Simulation summary

We ran PET-OMat-S (machine-learned potential) on the iron telluride Fe2Te3 in P-31c and found that its lowest zone-center optical phonon frequency (negative if imaginary) is 50.12 cm^-1.
When 4H-Ge (-1.2% biaxial strain in the (0001) plane) is calculated with Tersoff (force field), the lowest zone-center optical phonon frequency (negative if imaginary) is 76.98 cm^-1.
When zinc-blende InP in F-43m (-1.5% uniaxial strain along [110]) is calculated with DFT-PBEsol, the lowest zone-center optical phonon frequency (negative if imaginary) is 296.0 cm^-1.
We ran DFT (LDA) on ordered In0.5Ga0.5As0.5P0.5 in Pmm2 and found that its lowest zone-center optical phonon frequency (negative if imaginary) is 65.75 cm^-1.